First-principles data

double perovskite Sr2InSbO6
functional: r2SCAN
bulk modulus: 153 GPa

CsBiTa2O7 [Pmm2]
functional: r2SCAN
formation energy: -2.60 eV per atom